compound  theory  remark  result
the reaction SiF4* → SiF3* + F* on Mo(110)  optB88-vdW//rev-vdW-DF2  the same calculation in rev-vdW-DF2 missed its lab check; the saddle is mainly another motion than the bond's breaking  intrinsic activation energy of the surface step, from the adsorbed reactant 0.18 eV; apparent activation energy relative to the gas-phase reactant -0.11 eV
decomposition of surface-bound CH$_3$NHC to surface-bound CH$_2$NHC and hydrogen adatom on Ru(10$\bar{1}$1)  optB88-vdW//rev-vdW-DF2  the same calculation in rev-vdW-DF2 missed its lab check  intrinsic activation energy of the surface step, from the adsorbed reactant 0.87 eV